Relaxed structures from a DFT study of Fe on Ga's site in InGaAs2 (P-4m2)

They can include metastable forms and reference structures, such as a clean host or a free molecule. Learned potentials proposed many of the starting structures, and made any amorphous part.

A periodic cell (As128FeGa63In64, net moment 5 μB), relaxed in HSE06:
256
Lattice="-16.6389 0 11.8529 16.6389 0 11.8529 0 16.6389 -11.8529" pbc="T T T"
As -0.001 14.559 -10.256
Ga -2.081 14.558 -8.889
In 0 8.317 -5.924
In -4.161 12.479 -5.927
In -0.001 12.477 -5.927
In 4.16 12.477 -5.927
In 0.008 16.637 -5.936
In 4.15 16.637 -5.936
As 0.001 6.238 -4.328
As -4.161 10.399 -4.331
As -0.001 10.398 -4.331
As 4.159 10.398 -4.331
As -8.321 14.56 -4.329
As -4.161 14.559 -4.332
As 0 14.559 -4.335
As 4.158 14.559 -4.335
As 8.32 14.559 -4.332
Ga -2.079 6.239 -2.96
Ga 2.079 6.236 -2.956
Ga -6.24 10.399 -2.963
Ga -2.081 10.4 -2.963
Ga 2.079 10.399 -2.963
Ga 6.239 10.4 -2.963
Ga -10.401 14.559 -2.96
Ga -6.24 14.559 -2.963
Ga -2.08 14.561 -2.965
Ga 2.079 14.559 -2.966
Ga 6.239 14.561 -2.965
Ga 10.399 14.559 -2.963
As -2.081 8.32 -1.594
As 2.079 8.319 -1.593
As -6.24 12.479 -1.595
As -2.08 12.481 -1.596
As 2.079 12.48 -1.596
As 6.238 12.481 -1.596
In -0.003 0.009 0.011
In -4.162 4.16 0.001
In -0.003 4.151 0.011
In 4.161 4.151 0.011
In -8.321 8.319 0
In -4.161 8.32 0.001
In -0.001 8.319 0.001
In 4.16 8.319 0.001
In 8.319 8.32 0.001
In -12.479 12.48 0.001
In -8.32 12.479 0.001
In -4.16 12.48 0
In 0 12.48 -0.001
In 4.159 12.48 -0.001
In 8.318 12.48 0
In 12.478 12.479 0.001
As -4.172 2.08 1.595
As 0.003 2.08 1.626
As 4.155 2.08 1.626
As -8.322 6.239 1.595
As -4.162 6.24 1.596
As -0.001 6.24 1.597
As 4.159 6.24 1.597
As 8.32 6.24 1.596
As -12.48 10.398 1.595
As -8.32 10.399 1.595
As -4.16 10.4 1.595
As -0.001 10.401 1.595
As 4.159 10.401 1.595
As 8.319 10.4 1.595
As 12.479 10.399 1.595
As -12.48 14.559 1.597
As -8.319 14.559 1.596
As -4.159 14.56 1.595
As 0 14.56 1.595
As 4.159 14.56 1.595
As 8.317 14.56 1.595
As 12.477 14.559 1.596
Ga -2.094 2.08 2.96
Fe 2.079 2.08 2.964
Ga -10.401 6.239 2.964
Ga -6.242 6.239 2.963
Ga -2.081 6.24 2.964
Ga 6.24 6.24 2.964
Ga 10.4 6.239 2.963
Ga 2.079 6.253 2.967
Ga -10.4 10.398 2.964
Ga -6.24 10.399 2.964
Ga -2.08 10.401 2.964
Ga 2.079 10.406 2.962
Ga 6.239 10.401 2.964
Ga 10.399 10.399 2.964
Ga 14.559 10.398 2.964
Ga -14.56 14.546 2.967
Ga -10.399 14.558 2.964
Ga -6.239 14.56 2.963
Ga -2.079 14.56 2.964
Ga 2.079 14.562 2.963
Ga 6.238 14.56 2.964
Ga 10.397 14.56 2.963
As -2.081 0 4.331
As 2.079 0.004 4.301
As -6.242 4.16 4.333
As -2.081 4.16 4.33
As 2.079 4.156 4.301
As 6.239 4.16 4.33
As -10.401 8.318 4.333
As -6.241 8.319 4.332
As -2.081 8.321 4.332
As 2.079 8.331 4.333
As 6.24 8.321 4.331
As 10.4 8.319 4.332
As -14.56 12.468 4.333
As -10.399 12.478 4.332
As -6.239 12.48 4.332
As -2.08 12.481 4.333
As 2.079 12.484 4.333
As 6.238 12.481 4.333
As 10.398 12.48 4.332
As 14.558 12.478 4.332
In -8.321 0 5.928
In -4.16 -0.001 5.926
In 8.318 -0.001 5.926
In -12.48 4.159 5.929
In -8.321 4.16 5.928
In -4.16 4.16 5.927
In 0.008 4.162 5.917
In 4.15 4.162 5.916
In 8.318 4.16 5.926
In 12.48 4.16 5.928
In -12.48 8.317 5.929
In -8.321 8.319 5.927
In -4.161 8.32 5.926
In -0.001 8.321 5.926
In 4.16 8.321 5.926
In 8.319 8.32 5.926
In 12.479 8.319 5.927
In -8.32 12.479 5.926
In -4.16 12.48 5.927
In 0 12.481 5.929
In 4.159 12.481 5.929
In 8.318 12.48 5.927
As -12.481 2.08 7.525
As -8.321 2.08 7.523
As -4.16 2.08 7.52
As 0.003 2.08 7.512
As 4.156 2.08 7.512
As 8.319 2.08 7.52
As 12.479 2.08 7.523
As -12.481 6.238 7.525
As -8.321 6.239 7.524
As -4.161 6.24 7.521
As 0 6.239 7.518
As 4.158 6.239 7.518
As 8.32 6.24 7.521
As 12.48 6.239 7.524
As -8.32 10.399 7.522
As -4.161 10.4 7.522
As -0.001 10.401 7.522
As 4.159 10.401 7.522
As 8.319 10.4 7.522
As -4.159 14.56 7.524
As 0.001 14.561 7.525
As 4.158 14.561 7.525
Ga -14.56 2.08 8.896
Ga -10.4 2.08 8.893
Ga -6.24 2.08 8.89
Ga -2.077 2.08 8.884
Ga 2.079 2.08 8.884
Ga 6.236 2.08 8.884
Ga 10.398 2.08 8.89
Ga 14.559 2.08 8.893
Ga -10.401 6.239 8.893
Ga -6.24 6.24 8.89
Ga -2.08 6.238 8.888
Ga 2.079 6.239 8.887
Ga 6.239 6.238 8.888
Ga 10.399 6.24 8.89
Ga -6.24 10.399 8.89
Ga -2.081 10.399 8.89
Ga 2.079 10.4 8.89
Ga 6.239 10.399 8.89
Ga -2.079 14.559 8.893
Ga 2.079 14.562 8.897
As -10.4 0.001 10.262
As -6.239 0 10.258
As -2.079 0.002 10.255
As 2.079 0.001 10.255
As 6.237 0.002 10.255
As 10.397 0 10.258
As -14.56 4.156 10.269
As -10.4 4.159 10.262
As -6.239 4.16 10.258
As -2.079 4.158 10.255
As 2.079 4.159 10.255
As 6.237 4.158 10.255
As 10.398 4.16 10.258
As 14.559 4.159 10.262
As -10.4 8.32 10.259
As -6.24 8.32 10.258
As -2.08 8.318 10.257
As 2.079 8.319 10.257
As 6.238 8.318 10.257
As 10.398 8.32 10.258
As -6.241 12.479 10.258
As -2.081 12.479 10.259
As 2.079 12.479 10.26
As 6.239 12.479 10.259
In -12.477 0.009 11.864
In -8.318 -0.001 11.854
In -4.158 0 11.852
In 0 0 11.851
In 4.158 0 11.851
In 8.317 0 11.852
In 12.477 -0.001 11.854
In -8.318 4.16 11.854
In -4.158 4.159 11.852
In 0 4.159 11.851
In 4.158 4.159 11.851
In 8.317 4.159 11.852
In -4.159 8.319 11.853
In -0.001 8.318 11.852
In 4.159 8.318 11.852
In -0.001 12.48 11.854
As -8.309 2.08 13.447
As -4.156 2.08 13.448
As 0.001 2.08 13.447
As 4.158 2.08 13.447
As 8.314 2.08 13.448
As -4.159 6.239 13.448
As 0 6.239 13.447
As 4.159 6.239 13.447
As -0.001 10.398 13.448
Ga -10.387 2.08 14.813
Ga -6.233 2.08 14.818
Ga -2.078 2.08 14.817
Ga 2.079 2.08 14.816
Ga 6.236 2.08 14.817
Ga 10.392 2.08 14.818
Ga -2.079 6.239 14.817
Ga 2.079 6.237 14.816
Ga 2.079 10.392 14.815
As -10.4 0 16.183
As -6.239 0 16.185
As -2.079 0.001 16.186
As 2.079 0.001 16.186
As 6.238 0.001 16.186
As 10.397 0 16.186
As -6.239 4.16 16.185
As -2.079 4.159 16.186
As 2.079 4.158 16.186
As 6.238 4.159 16.186
As -2.08 8.318 16.186
As 2.079 8.315 16.186
In -4.159 0 17.781
In 0 0.001 17.782
In 4.159 0.001 17.782
In 0 4.159 17.782
As 0 2.08 19.378
As -2.08 0.001 22.115
As 2.079 0.003 22.121

A periodic cell (As128FeGa63In64, charge -1, net moment 4 μB), relaxed in HSE06:
256
Lattice="-16.6389 0 11.8529 16.6389 0 11.8529 0 16.6389 -11.8529" pbc="T T T"
As 0.005 14.56 -10.253
Ga 2.078 14.541 -8.854
Ga -2.074 14.566 -8.889
As 2.076 16.611 -7.546
In 4.129 16.624 -5.952
In 0 8.313 -5.921
In -4.158 12.48 -5.928
In 0.001 12.476 -5.924
In 4.156 12.477 -5.924
In 0.026 16.62 -5.949
As 0.001 6.236 -4.323
As -4.161 10.4 -4.332
As -0.001 10.395 -4.328
As 4.16 10.396 -4.328
As -8.318 14.558 -4.332
As -4.16 14.559 -4.333
As -0.007 14.555 -4.329
As 4.163 14.558 -4.331
As 8.317 14.56 -4.334
Ga -6.24 10.4 -2.963
Ga -2.081 10.395 -2.961
Ga 2.079 10.393 -2.959
Ga 6.239 10.396 -2.961
Ga -10.396 14.562 -2.961
Ga -6.237 14.559 -2.965
Ga -2.08 14.554 -2.963
Ga 2.079 14.555 -2.969
Ga 6.236 14.556 -2.965
Ga 10.394 14.559 -2.966
Ga 2.079 6.225 -2.944
As -2.08 8.318 -1.592
As 2.079 8.316 -1.589
As -6.241 12.479 -1.594
As -2.083 12.476 -1.593
As 2.079 12.477 -1.595
As 6.241 12.478 -1.594
As -10.399 16.635 -1.595
In -0.02 0.027 0.023
In -0.016 4.13 0.026
In -8.319 8.321 0.003
In -4.16 8.316 0.002
In -0.001 8.31 0.008
In 4.16 8.312 0.008
In 8.318 8.317 0.002
In -12.479 12.489 0.008
In -8.321 12.483 0.002
In -4.161 12.478 0.003
In -0.001 12.479 0
In 4.159 12.479 0
In 8.319 12.478 0.002
In 12.479 12.482 0.002
As -4.194 2.079 1.593
As -0.029 2.076 1.62
As 4.187 2.084 1.62
As -8.322 6.238 1.594
As -4.16 6.237 1.596
As 0.006 6.237 1.6
As 4.154 6.239 1.599
As 8.319 6.238 1.596
As -12.481 10.398 1.595
As -8.321 10.401 1.597
As -4.159 10.398 1.597
As 0 10.401 1.595
As 4.159 10.402 1.595
As 8.318 10.399 1.597
As 12.479 10.4 1.597
As -12.487 14.562 1.6
As -8.321 14.562 1.596
As -4.158 14.561 1.594
As 0 14.563 1.593
As 4.158 14.563 1.593
As 8.316 14.561 1.594
As 12.479 14.561 1.596
Ga -2.098 2.079 2.928
Fe 2.079 2.08 2.963
Ga -6.24 6.236 2.961
Ga -2.073 6.232 2.963
Ga 6.232 6.233 2.963
Ga 2.08 6.258 2.999
Ga -10.404 10.4 2.966
Ga -6.24 10.4 2.963
Ga -2.077 10.399 2.966
Ga 2.079 10.419 2.966
Ga 6.236 10.4 2.966
Ga 10.399 10.4 2.963
Ga 14.561 10.399 2.966
Ga -10.408 14.567 2.963
Ga -6.241 14.563 2.961
Ga -2.078 14.562 2.963
Ga 2.079 14.569 2.964
Ga 6.236 14.562 2.963
Ga 10.398 14.562 2.961
As -2.08 0.006 4.327
As -6.242 4.159 4.332
As -2.078 4.153 4.327
As 2.083 4.188 4.307
As 6.238 4.155 4.327
As -10.402 8.318 4.333
As -6.239 8.319 4.33
As -2.078 8.319 4.331
As 6.237 8.32 4.331
As 10.398 8.319 4.33
As 2.08 8.354 4.334
As -14.56 12.445 4.334
As -10.402 12.48 4.331
As -6.241 12.481 4.329
As -2.079 12.482 4.333
As 2.079 12.495 4.334
As 6.237 12.482 4.333
As 10.399 12.48 4.33
As 14.56 12.48 4.331
In -8.32 0 5.927
In -4.152 -0.001 5.919
In 8.309 0 5.919
In -12.48 4.157 5.935
In -8.319 4.16 5.927
In -4.151 4.16 5.919
In 0.029 4.175 5.901
In 4.132 4.179 5.904
In 8.311 4.161 5.919
In 12.478 4.16 5.927
In -12.481 8.314 5.932
In -8.319 8.32 5.924
In -4.157 8.319 5.924
In 0.002 8.322 5.929
In 4.157 8.323 5.929
In 8.316 8.319 5.925
In 12.477 8.32 5.925
In -8.323 12.48 5.924
In -4.162 12.479 5.924
In 0 12.486 5.932
In 4.158 12.486 5.932
In 8.32 12.479 5.925
As -12.482 2.08 7.533
As -8.318 2.08 7.522
As -4.157 2.08 7.516
As 0.005 2.079 7.493
As 4.154 2.081 7.493
As 8.315 2.08 7.516
As 12.476 2.08 7.522
As -12.482 6.237 7.53
As -8.317 6.242 7.52
As -4.159 6.239 7.519
As -0.005 6.241 7.522
As 4.165 6.244 7.524
As 8.318 6.24 7.52
As 12.477 6.242 7.521
As -8.32 10.4 7.521
As -4.161 10.399 7.521
As -0.001 10.403 7.524
As 4.16 10.404 7.525
As 8.319 10.4 7.521
As -4.163 14.557 7.52
As 0.001 14.563 7.53
As 4.157 14.563 7.53
Ga -14.56 2.08 8.914
Ga -10.396 2.08 8.896
Ga -6.233 2.08 8.885
Ga -2.066 2.08 8.87
Ga 2.079 2.08 8.866
Ga 6.224 2.08 8.87
Ga 10.392 2.08 8.885
Ga 14.554 2.08 8.896
Ga -10.395 6.239 8.89
Ga -6.236 6.24 8.887
Ga -2.078 6.244 8.888
Ga 2.079 6.244 8.883
Ga 6.238 6.245 8.89
Ga 10.395 6.24 8.888
Ga 14.555 6.237 8.892
Ga -6.24 10.4 8.89
Ga -2.081 10.403 8.892
Ga 2.079 10.406 8.894
Ga 6.239 10.404 8.892
Ga -2.085 14.56 8.89
Ga 2.079 14.574 8.909
As -2.077 0.002 10.25
As 2.079 0.002 10.247
As 6.235 0.002 10.25
As -2.077 4.158 10.25
As 2.079 4.158 10.247
As 6.236 4.158 10.25
As -6.237 0 10.255
As 10.394 -0.001 10.255
As -14.559 4.155 10.287
As -10.396 4.166 10.256
As -6.236 4.161 10.255
As 10.395 4.161 10.255
As 14.557 4.164 10.258
As -10.4 8.319 10.26
As -6.24 8.32 10.258
As -2.082 8.322 10.259
As 2.079 8.322 10.258
As 6.241 8.323 10.26
As 10.399 8.32 10.259
As -6.24 12.479 10.258
As -2.08 12.48 10.26
As 2.079 12.483 10.264
As 6.238 12.481 10.261
As -2.085 16.633 10.256
In -4.154 0.001 11.848
In 0.002 0.001 11.845
In 4.156 0.001 11.845
In 8.312 0.001 11.848
In -4.154 4.159 11.848
In 0.003 4.159 11.845
In 4.156 4.16 11.845
In 8.313 4.159 11.848
In -12.465 0.03 11.879
In -8.318 0.003 11.851
In 12.475 0.002 11.851
In -12.461 4.133 11.876
In -8.317 4.158 11.851
In 12.476 4.157 11.851
In -4.16 8.321 11.855
In -0.001 8.32 11.852
In 4.159 8.32 11.853
In -0.002 12.488 11.861
As -8.286 2.081 13.446
As -4.145 2.08 13.445
As 0.004 2.08 13.444
As 4.154 2.08 13.444
As 8.303 2.08 13.445
As -4.158 6.238 13.447
As 0.001 6.236 13.446
As 4.158 6.237 13.445
As 0 10.397 13.448
Ga -10.382 2.081 14.781
Ga -6.221 2.08 14.813
Ga -2.071 2.08 14.816
Ga 2.079 2.08 14.816
Ga 6.229 2.08 14.816
Ga 10.379 2.08 14.813
Ga -6.24 6.237 14.814
Ga -2.078 6.237 14.816
Ga 2.079 6.23 14.817
Ga 6.237 6.238 14.816
Ga 2.079 10.38 14.819
As -10.403 0.007 16.18
As -6.238 0.001 16.185
As -2.077 0.001 16.187
As 2.079 0.005 16.189
As 6.235 0.002 16.187
As 10.396 0.001 16.185
As -6.237 4.16 16.185
As -2.077 4.159 16.187
As 2.079 4.155 16.189
As 6.236 4.159 16.187
As -2.079 8.317 16.186
As 2.079 8.304 16.187
In -4.161 0 17.78
In 0 0.003 17.788
In 4.158 0.004 17.788
In 0 4.157 17.788
As 0.001 2.08 19.386
As 2.078 0.005 22.139

A periodic cell (As128FeGa63In64, net moment 5 μB), relaxed in DD-r2SCAN (8% exact exchange):
256
Lattice="-16.5781 0 11.8196 16.5781 0 11.8196 0 16.5781 -11.8196" pbc="T T T"
As -0.001 14.506 -10.223
Ga -2.073 14.506 -8.864
In 0 8.287 -5.908
In -4.145 12.433 -5.91
In -0.001 12.432 -5.91
In 4.145 12.431 -5.91
In 0.01 16.575 -5.92
In 4.133 16.575 -5.92
As 0.001 6.215 -4.312
As -4.145 10.361 -4.316
As -0.001 10.36 -4.315
As 4.144 10.36 -4.315
As -8.291 14.507 -4.314
As -4.146 14.505 -4.316
As 0 14.506 -4.318
As 4.143 14.505 -4.318
As 8.289 14.505 -4.316
Ga -2.071 6.217 -2.953
Ga -6.217 10.361 -2.955
Ga -2.073 10.361 -2.955
Ga 2.072 10.36 -2.954
Ga 6.216 10.361 -2.955
Ga -10.363 14.506 -2.952
Ga -6.218 14.506 -2.954
Ga -2.073 14.507 -2.957
Ga 2.072 14.506 -2.957
Ga 6.216 14.507 -2.957
Ga 10.361 14.506 -2.955
Ga 2.072 6.213 -2.948
As -2.073 8.29 -1.593
As 2.072 8.289 -1.593
As -6.217 12.433 -1.594
As -2.072 12.435 -1.596
As 2.072 12.434 -1.595
As 6.216 12.435 -1.596
In -0.004 0.01 0.011
In -4.147 4.145 0.001
In -0.004 4.134 0.011
In 4.147 4.134 0.011
In -8.29 8.288 0
In -4.146 8.289 0.001
In -0.001 8.288 0.001
In 4.144 8.288 0.001
In 8.289 8.289 0.001
In -12.434 12.435 0.001
In -8.289 12.433 0.001
In -4.144 12.434 0
In -0.001 12.434 -0.001
In 4.144 12.434 -0.001
In 8.288 12.434 0
In 12.432 12.434 0.001
As -4.157 2.072 1.594
As 0.007 2.072 1.627
As 4.136 2.072 1.627
As -8.291 6.216 1.594
As -4.146 6.217 1.595
As -0.001 6.216 1.596
As 4.144 6.216 1.596
As 8.289 6.217 1.595
As -12.434 10.36 1.594
As -8.29 10.36 1.595
As -4.145 10.362 1.595
As -0.001 10.362 1.594
As 4.144 10.362 1.594
As 8.288 10.362 1.595
As 12.433 10.361 1.595
As -12.434 14.506 1.596
As -8.289 14.505 1.595
As -4.144 14.506 1.594
As 0 14.507 1.594
As 4.143 14.507 1.593
As 8.287 14.507 1.594
As 12.432 14.506 1.595
Ga -2.085 2.072 2.95
Fe 2.071 2.072 2.955
Ga -10.363 6.216 2.955
Ga -6.219 6.216 2.955
Ga -2.073 6.217 2.955
Ga 2.071 6.229 2.96
Ga 6.216 6.217 2.955
Ga 10.362 6.216 2.955
Ga -10.362 10.36 2.956
Ga -6.217 10.361 2.955
Ga -2.072 10.362 2.956
Ga 2.072 10.368 2.953
Ga 6.216 10.363 2.956
Ga 10.361 10.362 2.955
Ga 14.506 10.36 2.956
Ga -14.506 14.494 2.96
Ga -10.361 14.505 2.955
Ga -6.216 14.506 2.955
Ga -2.072 14.507 2.955
Ga 2.072 14.508 2.955
Ga 6.215 14.507 2.955
Ga 10.359 14.507 2.955
As -2.072 0 4.314
As 2.071 0.007 4.283
As -6.218 4.145 4.317
As -2.073 4.144 4.314
As 2.071 4.137 4.283
As 6.215 4.145 4.314
As -10.362 8.287 4.317
As -6.218 8.289 4.316
As -2.074 8.29 4.316
As 2.071 8.3 4.317
As 6.216 8.29 4.315
As 10.361 8.289 4.316
As -14.506 12.422 4.317
As -10.361 12.432 4.316
As -6.216 12.434 4.316
As -2.072 12.435 4.317
As 2.072 12.438 4.317
As 6.215 12.435 4.316
As 10.36 12.434 4.316
As 14.505 12.433 4.315
In -8.291 0 5.911
In -4.144 0 5.91
In 8.287 -0.001 5.909
In -12.434 4.143 5.912
In -8.29 4.145 5.911
In -4.144 4.145 5.91
In 0.01 4.148 5.9
In 4.133 4.148 5.899
In 8.287 4.145 5.909
In 12.434 4.144 5.911
In -12.434 8.287 5.912
In -8.29 8.288 5.911
In -4.145 8.29 5.91
In -0.001 8.291 5.91
In 4.144 8.291 5.909
In 8.288 8.29 5.909
In 12.434 8.288 5.91
In -8.289 12.433 5.91
In -4.144 12.434 5.911
In 0 12.436 5.912
In 4.143 12.436 5.912
In 8.288 12.435 5.91
As -12.435 2.072 7.508
As -8.29 2.072 7.506
As -4.145 2.072 7.503
As 0.003 2.072 7.493
As 4.14 2.072 7.493
As 8.288 2.072 7.502
As 12.433 2.072 7.505
As -12.436 6.215 7.508
As -8.291 6.216 7.506
As -4.146 6.217 7.504
As 0 6.217 7.501
As 4.143 6.217 7.501
As 8.289 6.217 7.503
As 12.434 6.216 7.506
As -8.289 10.361 7.504
As -4.145 10.362 7.504
As -0.001 10.362 7.505
As 4.144 10.363 7.505
As 8.289 10.362 7.504
As -4.144 14.506 7.506
As 0.001 14.507 7.508
As 4.142 14.508 7.508
Ga -14.506 2.072 8.871
Ga -10.362 2.072 8.868
Ga -6.217 2.072 8.865
Ga -2.069 2.072 8.858
Ga 2.072 2.072 8.859
Ga 6.212 2.072 8.858
Ga 10.36 2.072 8.864
Ga 14.505 2.072 8.867
Ga -10.363 6.217 8.868
Ga -6.218 6.217 8.866
Ga -2.073 6.215 8.863
Ga 2.072 6.217 8.863
Ga 6.216 6.215 8.862
Ga 10.361 6.217 8.865
Ga -6.217 10.361 8.865
Ga -2.073 10.361 8.865
Ga 2.072 10.362 8.865
Ga 6.216 10.361 8.865
Ga -2.071 14.506 8.867
Ga 2.072 14.509 8.872
As -10.362 0.001 10.229
As -6.216 0 10.225
As -2.071 0.001 10.222
As 2.072 0.001 10.222
As 6.214 0.002 10.222
As 10.359 0 10.225
As -14.507 4.141 10.236
As -10.362 4.144 10.229
As -6.216 4.145 10.226
As -2.071 4.143 10.223
As 2.072 4.144 10.222
As 6.214 4.143 10.222
As 10.359 4.145 10.225
As 14.505 4.144 10.228
As -10.361 8.29 10.226
As -6.217 8.289 10.226
As -2.072 8.288 10.224
As 2.072 8.289 10.225
As 6.216 8.288 10.224
As 10.36 8.289 10.225
As -6.218 12.434 10.226
As -2.073 12.433 10.226
As 2.072 12.434 10.227
As 6.217 12.433 10.226
In -12.431 0.01 11.831
In -8.288 -0.001 11.821
In -4.143 0 11.818
In 0.001 0 11.818
In 4.143 0 11.817
In 8.286 0.001 11.818
In 12.431 0 11.82
In -8.288 4.145 11.821
In -4.143 4.144 11.818
In 0.001 4.144 11.818
In 4.143 4.144 11.817
In 8.286 4.144 11.818
In -4.144 8.289 11.82
In 0 8.288 11.819
In 4.144 8.288 11.819
In -0.001 12.435 11.821
As -8.278 2.072 13.413
As -4.141 2.072 13.413
As 0.001 2.072 13.413
As 4.143 2.072 13.413
As 8.284 2.072 13.413
As -4.144 6.216 13.414
As 0 6.216 13.413
As 4.144 6.216 13.413
As -0.001 10.36 13.413
Ga -10.35 2.072 14.77
Ga -6.21 2.072 14.777
Ga -2.07 2.072 14.775
Ga 2.072 2.072 14.775
Ga 6.213 2.072 14.775
Ga 10.354 2.073 14.776
Ga -2.072 6.216 14.775
Ga 2.072 6.214 14.774
Ga 2.072 10.354 14.773
As -10.363 0 16.134
As -6.216 0 16.136
As -2.072 0 16.136
As 2.072 0.001 16.137
As 6.215 0.001 16.136
As 10.36 0 16.136
As -6.216 4.145 16.136
As -2.072 4.144 16.136
As 2.072 4.143 16.137
As 6.215 4.144 16.136
As -2.072 8.287 16.136
As 2.072 8.284 16.136
In -4.144 0 17.731
In 0 0.001 17.732
In 4.144 0.001 17.732
In 0 4.143 17.732
As 0 2.072 19.327
As -2.073 0.001 22.048
As 2.072 0.004 22.056
